Calculated properties

C8H12O4 (P-1), under 8 GPa pressure; optB88-vdW; hole conductivity effective mass (directional harmonic mean) 2.033 m0
Rb2CsNbO4 (Ama2); DFT-PBEsol; hole conductivity effective mass (directional harmonic mean) 2.529 m0; relative energy vs. I-42m ordering 16.87 meV/atom
ThTeF2 (Pmmn); mTASK; hole conductivity effective mass (directional harmonic mean) 0.447 m0
C7H5NO5 (P-1), -1.5% (001) biaxial strain; r²SCAN+D3(BJ); hole conductivity effective mass (directional harmonic mean) 2.512 m0
GaAlSTeSe (P1); rSCAN; hole conductivity effective mass (directional harmonic mean) 0.611 m0
CsCuC2 (P4/mmm); DFT-PBEsol (remark: doubtful); hole conductivity effective mass (directional harmonic mean) 0.778 m0
C7H3F2As (P2_1/m); TASK (remark: doubtful); hole conductivity effective mass (directional harmonic mean) 3.297 m0
GeSi4C5 (Cm); DFT-r2SCAN; hole conductivity effective mass (directional harmonic mean) 0.456 m0
C4H4N6S2 (C2/c); HSE06+D3(BJ) (remark: doubtful); hole conductivity effective mass (directional harmonic mean) 7.721 m0
GaAl4P5 (I-4m2); vdW-DF-C09; hole conductivity effective mass (directional harmonic mean) 0.314 m0
SiSb4Se7 (P-3m1); BEEF-vdW; hole conductivity effective mass (directional harmonic mean) 0.674 m0; Voigt–Reuss–Hill shear modulus 12.39 GPa; Hill-averaged Young's modulus 30.07 GPa; elastic stiffness coefficient c11 73.13 GPa; elastic stiffness coefficient c12 17.84 GPa
BaCuTeF (P4/nmm), on the lattice of BaCuSeF; DFT-PBEsol; hole conductivity effective mass (directional harmonic mean) 0.395 m0
MnGeBr4 (C2/m); r²SCAN+rVV10; hole conductivity effective mass (directional harmonic mean) 1.115 m0; Voigt–Reuss–Hill shear modulus 10.97 GPa; Hill-averaged Young's modulus 28.02 GPa; maximum local spin moment 4.605 Bohr magnetons; νH 0.277
SrMg2O3 (Immm), constrained to the BaMg2O3 lattice; DFT-r2SCAN; hole conductivity effective mass (directional harmonic mean) 0.947 m0
CsCdBiBr6 (P312); DFT-PBEsol (remark: doubtful); hole conductivity effective mass (directional harmonic mean) 5.963 m0
LuWN3 (C2/m); DFT-r2SCAN; hole conductivity effective mass (directional harmonic mean) 1.956 m0
BaNiF6 (R-3m), +3% biaxial strain in the (0001) plane; AM05; hole conductivity effective mass (directional harmonic mean) 5.956 m0
C4H4N6O5 (P2_1/c); HSE06+D3 (remark: doubtful); hole conductivity effective mass (directional harmonic mean) 4.028 m0
C2H7N3O2 (P-1), +2.4% (010) biaxial strain; HSE06+D3 (remark: doubtful: two programs disagree under rVV10); hole conductivity effective mass (directional harmonic mean) 3.897 m0
Ba2HfSe4 (P2_1/m); DFT-HSE06 (remark: doubtful); hole conductivity effective mass (directional harmonic mean) 1.361 m0
Mg2Zr3O8 (C2/m); DFT-r2SCAN (remark: doubtful); hole conductivity effective mass (directional harmonic mean) 1.820 m0
VNbO5 (P4/nmm); TPSS; hole conductivity effective mass (directional harmonic mean) 2.637 m0; median optical transition energy 5.879 eV
SrCaOsH6 (F-43m); SCAN (remark: doubtful); hole conductivity effective mass (directional harmonic mean) 7.091 m0
Y3InS6 (Cmc2_1), constrained to the Bi3InS6 lattice; DFT-PBEsol (remark: doubtful); hole conductivity effective mass (directional harmonic mean) 0.709 m0